First-principles data

Q: What does HSE06+D3 give for BaSnS2 (P21/c)?
A: The calculated least direct gap is 2.22 eV, the calculated band gap with spin-orbit coupling is 2.08 eV, the density is 4.70 g/cm³ and the energy above competing phases is 88 meV/atom.
Measurements on it find a band gap of 2.4 eV (monoclinic) and a density of 4.6298 g/cm³ (monoclinic, X-ray density).